Formula  Symmetry  Method  Energy of formation [eV per atom]
ZrMoCN  P3m1  DFT (LDA)  -0.93